According to SevenNet-0+D3(BJ) (machine-learned potential), Sb4S3Te3 [C2/m] (+2.4% uniaxial strain along [001]) has a strain energy of 1.535 meV atom⁻¹ and a uniaxial stress (tension positive) of 0.746 GPa.